DFT results

amorphous La<sub>0.54</sub>Zr<sub>0.46</sub>O<sub>x</sub> by r2SCAN with HSE06's shift (remark: a learned potential made the glass) -> calculated Tauc gap 5.190 eV, refractive index at 633 nm 2.108
amorphous Nb<sub>0.57</sub>Bi<sub>0.33</sub>Ti<sub>0.1</sub>O<sub>x</sub> by r2SCAN with HSE06's shift (remark: a learned potential made the glass) -> calculated Tauc gap 3.752 eV, refractive index at 633 nm 2.275
amorphous Ge–Sb–Te (39 at.% Ge, 20 at.% Sb and 41 at.% Te) by r2SCAN with HSE06's shift (remark: a learned potential made the glass; this method failed a lab check: Tauc gap, between like materials) -> calculated Tauc gap 0.403 eV
amorphous Si<sub>0.62</sub>B<sub>0.38</sub>O<sub>x</sub> by r2SCAN with HSE06's shift (remark: a learned potential made the glass) -> calculated Tauc gap 8.314 eV, refractive index at 633 nm 1.464
amorphous Ge35Te36Se29 by r2SCAN with HSE06's shift (remark: a learned potential made the glass; this method failed a lab check: Tauc gap, between like materials) -> calculated Tauc gap 0.805 eV
amorphous silicon germanium oxide (Ge/(Si+Ge) = 0.23) by r2SCAN with HSE06's shift (remark: a learned potential made the glass) -> calculated Tauc gap 5.857 eV, refractive index at 633 nm 1.499
amorphous Y-La-O-N (cation ratio Y:La = 70:30, N/(N+O) = 0.36) by r2SCAN with HSE06's shift (remark: a learned potential made the glass) -> calculated Tauc gap 2.986 eV, refractive index at 633 nm 2.310
amorphous Hf52Mg30Ta18 oxide by r2SCAN with HSE06's shift (remark: a learned potential made the glass) -> calculated Tauc gap 5.054 eV, refractive index at 633 nm 2.035
amorphous SiGeAlO<sub>x</sub> (Si:Ge:Al = 77:18:5) by r2SCAN with HSE06's shift (remark: a learned potential made the glass) -> calculated Tauc gap 5.807 eV, refractive index at 633 nm 1.505
amorphous Hf84La16 oxynitride with 49% N by r2SCAN with HSE06's shift (remark: a learned potential made the glass) -> calculated Tauc gap 3.052 eV, refractive index at 633 nm 2.462
amorphous Sn<sub>0.67</sub>Ga<sub>0.12</sub>W<sub>0.11</sub>Zn<sub>0.1</sub>O<sub>x</sub> by r2SCAN with HSE06's shift (remark: a learned potential made the glass) -> calculated Tauc gap 2.822 eV, refractive index at 633 nm 2.080
amorphous Si-Ca-O-N (cation ratio Si:Ca = 92:8, N/(N+O) = 0.64) by r2SCAN with HSE06's shift (remark: a learned potential made the glass) -> calculated Tauc gap 4.620 eV, refractive index at 633 nm 1.844
amorphous Hf<sub>0.34</sub>Al<sub>0.33</sub>Zr<sub>0.33</sub>O<sub>x</sub> by r2SCAN with HSE06's shift (remark: a learned potential made the glass) -> calculated Tauc gap 5.483 eV, refractive index at 633 nm 2.015
amorphous LaSiO<sub>x</sub> (La:Si = 81:19) by r2SCAN with HSE06's shift (remark: a learned potential made the glass) -> calculated Tauc gap 5.230 eV, refractive index at 633 nm 1.998
amorphous Ta<sub>0.49</sub>Zr<sub>0.29</sub>Hf<sub>0.22</sub>O<sub>x</sub> by r2SCAN with HSE06's shift (remark: a learned potential made the glass) -> calculated Tauc gap 4.789 eV, refractive index at 633 nm 2.145
amorphous Al71Hf18Si11 oxide by r2SCAN with HSE06's shift (remark: a learned potential made the glass) -> calculated Tauc gap 6.117 eV, refractive index at 633 nm 1.740